Calculated properties

At the HSE06+D3(BJ) level, BiSbS<sub>2</sub>F<sub>2</sub> (No. 31) (remark: doubtful: the cell and its end members may not have kept one structure) shows a BiSF–SbSF mixing energy (Pnma endmembers as reference) of 4.934 meV atom⁻¹.